W2ScNaO8 (P-3m1), in the NaAlW2O8 lattice by r2SCAN+rVV10 => computed bandgap 4.60 eV
alpha-SnSe (Pnma), +3.38% shear strain between [010] and [001] by rev-vdW-DF2 => m_e* 0.15 m_0
AgCaTeF (P4/nmm), uniaxial strain ∥ [001]: +1% by r2SCAN meta-GGA => strain energy 0.268 meV per atom, uniaxial tensile stress (negative in compression) 0.518 GPa
Cs2BaGe2Te4 (C2/m) by r2SCAN meta-GGA => m_e* 0.27 m_0